First-principles data

Formula	Symmetry	Case	Functional	Result
WMo3Ru4	P-6m2	(11-20) surface, 6.9 Å film	r²SCAN	average nearest-neighbor distance ⟨dNN⟩ 2.587 Å; height difference between the highest and lowest nuclei in the film 5.302 Å; minimum distance between any two atoms 2.542 Å
RaAs2O6	P-31m	(10-11) surface, 10.4 Å film	optB86b-vdW	theoretical E_gap 3.1 eV